First-principles data

PET-MAD-S 1.6+D3(BJ) (machine-learned potential) run on HgZn₄Te₅ [Imm2] finished: minimum optical phonon frequency ω_min at the Γ point (imaginary modes negative) = 28.22 1/cm